Simulation summary

At the HSE06 level, near-interfacial V_O defect containing 2 added H atoms, a-Al2O3 on a-InGaZn4O7 (6.4 Å into the a-InGaZn4O7 from interface 1) (remark: one site in one model; not checked against measurements) shows a binding energy (positive if bound) relative to 2 free H atoms (charge +1 before and after) of 4.97 eV and a binding energy (positive if bound) relative to 2 free H atoms (charge 0 before and after) of 4.91 eV.
At the HSE06 level, a regular Si-Si bond with added F near the interface of SiO2 on Si(001) (0.2 Å into the amorphous SiO2 from interface 2) (remark: one site in one model) shows a net spin moment (charge state +1) of 0.00 μB, a length of the F atom's shortest bond, to Si (charge state +1) of 1.683 Å and an intrinsic atomic orbital (IAO) charge of the F atom (charge state +1) of -0.45 e.
According to r2SCAN+rVV10, a gain peak (mostly the C-C stretch of CH bonded to two C and Ru; the lower in wavenumber of 2 such) in the infrared difference spectrum (after less before, reacting groups only, field normal to the surface, 20 cm-1 line width) of the step Si-H* + RuCp2 → Si-Ru(C5H5)* + CpH on H-saturated Si(100)-2×1 (two H per dimer, one on each Si) (1.2 nm² supercell) (remark: the product may have lower forms) has a harmonic wavenumber of 1120 cm-1.
According to ωB97M(2) with measured sublimation enthalpies, the reaction Ru(dmpd)2(g) + 39 O3(g) → Ru(s) + 14 CO2(g) + 39 O2(g) + 11 H2O(g) (dmpd: 2,4-dimethylpentadienyl) (remark: the same calculation in ωB97M-V missed its lab check) has a reaction enthalpy at 298 K of -156.45 eV.
At the CCSD(T)//ωB97X-D3(BJ) level, the gas-phase dissociation Ge2H4 → GeH2GeH + H (parent molecule: digermene) (remark: not checked against measurements) shows a bond dissociation energy at 0 K of 2.99 eV.
According to rev-vdW-DF2//r2SCAN+rVV10, the reaction Al(hfac)2* + Hhfac(g) → Al(hfac)3* + H* (on O) at a top Al atom (originally bonded to 3 O) on bare amorphous Al2O3 (1.11 nm² cell) (remark: not checked against measurements; a state may be metastable; crowded by its periodic images; one patch of a glass that a learned potential made) has a reaction energy of the ligand's uptake of -1.19 eV.
According to transition-state theory on optB88-vdW//r2SCAN+rVV10, H2O adsorbed on a full inhibitor layer of acetylacetone (enol) (bound by Hacac + OH* → C5H7O2* + H2O; 2.0 per nm²) on a-TiO2 slab with 4.1 surface OH per nm² (1.46 nm² surface unit cell, gas-phase pressure of 10 Pa) (remark: r2SCAN+rVV10 missed its lab check on layers' densities and losses; one patch of a glass that a learned potential made) has a log10 of the equilibrium fractional coverage by the intact molecule, ignoring reactions (250 °C) of -5.2.
According to PBEsol, t-phase (P42/nmc) ZrO2 with Al and Si dopants on 6.25% and 3.12% of the cation sites and compensating vacancies on 1.56% of the O sublattice (unstressed, disorder represented by a single Zr29Al2SiO63 quasirandom cell) (remark: not checked against measurements) has a shortest edge of the pseudocubic cell of 5.057 Å, a middle edge of the pseudocubic cell of 5.063 Å and a longest edge of the pseudocubic cell of 5.150 Å.
At the PBE0-D3(BJ)//ωB97X-D3(BJ) level, e + Ir(NO) → NO+ + Ir- + e (ion-pair production, gas phase) (remark: not checked against measurements; includes a large, rough spin-orbit shift) shows a thermochemical threshold energy at 0 K of 10.82 eV.
At the transition-state theory on ωB97M-V//r2SCAN+rVV10 level, the reaction O-H* + Zr(NMe2)4 → O-Zr(NMe2)3* + HNMe2 (Zr(NMe2)4 = tetrakis(dimethylamido)zirconium) at a full inhibitor layer of (dimethylamino)trimethylsilane (bound by SiMe3(NMe2) + H* → SiC3H9* + C2H7N; 2.8 per nm²) on amorphous SiO2 with 4.1 OH per nm² (1.45 nm² cell, gas at 10 Pa) (remark: not checked against measurements; one patch of a glass that a learned potential made; the slab has a lower form; with estimated vibrations) shows a log10 of the net rate per site in s⁻¹, ignoring competing reactions (150 °C) of -14.4, a log10 of the net rate per site in s⁻¹, ignoring competing reactions (250 °C) of -12.9 and a log10 of the net rate per site in s⁻¹, ignoring competing reactions (350 °C) of -11.8.
According to B3LYP-D4/C-PCM, the transition state in the aqueous cleavage of the Hf-O bond of Hf(OH)2F-OHf(OH)3 (a cluster model of HfO2) by acid hydrolysis with H3O⁺ (3 further explicit waters, etchant at 1 mol/L, hydrolysis; at this point: Hf-O breaks) has a Hf-O distance (bond to the leaving group) of 3.105 Å and a magnitude of the imaginary frequency of 67 cm-1.
At the scalar-relativistic r2SCAN level, an isolated neutral Mg–Ti atom pair (lowest electronic state located, positive if the negative end points away from Ti) shows a dipole moment (0.45 Å apart) of 2.58 D, a dipole moment (0.5 Å apart) of 2.82 D, a dipole moment (0.6 Å apart) of 3.19 D, a dipole moment (0.7 Å apart) of 3.04 D, a dipole moment (0.8 Å apart) of 2.49 D and a dipole moment (0.9 Å apart) of 0.00 D.